Calculated properties

With r2SCAN meta-GGA, we obtain for CaInN (space group P4/nmm) a cell volume per atom of 18.3 Å3/atom.
With rev-vdW-DF2, we obtain for SbPS3 (space group Pmn21) a cell volume per atom of 22.6 Å3/atom.
Calculations on tetragonal CsClF (space group I4/mmm) with PET-MAD-S 1.6+D3(BJ) (machine-learned potential) yield a cell volume per atom of 28.2 Å3/atom.
Calculations on orthorhombic Co3NiCu3 (space group Fmm2) with r2SCAN meta-GGA yield a cell volume per atom of 11.1 Å3/atom.
With r²SCAN+D3(BJ), we obtain for Hf2PSe2 (space group C2/m) a cell volume per atom of 21.7 Å3/atom.
Calculations on Pt2MgGa2 (space group Cm) with r2SCAN meta-GGA yield a cell volume per atom of 16.8 Å3/atom.
Calculations on FeWO4Cl (space group P4/nmm) with r²SCAN+rVV10 (remark: not the ground state) yield a cell volume per atom of 16.7 Å3/atom.
With r2SCAN meta-GGA, we obtain for tetragonal Pt3Ag2 (space group I4/mmm) a cell volume per atom of 16.0 Å3/atom.
Calculations on trigonal Sr2MgH6 (space group P-3m1) with DFT-LDA yield a cell volume per atom of 11.2 Å3/atom.
With DFT (PBEsol), we obtain for tetragonal LaRhPtAl2 (space group P4/nmm) a cell volume per atom of 18.7 Å3/atom.
Calculations on LiAg2PSe4 (space group I-42m) with DFT (PBEsol) yield a cell volume per atom of 24.1 Å3/atom.
With r2SCAN meta-GGA, we obtain for monoclinic KTiPSe5 (space group C2/m) a cell volume per atom of 28.9 Å3/atom.
With DFT (PBEsol), we obtain for orthorhombic IrPTe (space group Pca2_1) a cell volume per atom of 18.3 Å3/atom.
With PET-OMat-S (machine-learned potential), we obtain for monoclinic Y3Ag2Si4 (space group C2/m) a cell volume per atom of 20.2 Å3/atom.
Calculations on monoclinic NaLa2TlSe3S (space group Pm) with r2SCAN meta-GGA yield a cell volume per atom of 30.1 Å3/atom.
With HSE06 hybrid DFT, we obtain for triclinic LiNaPb2BrCl5 (space group P1) a cell volume per atom of 28.1 Å3/atom.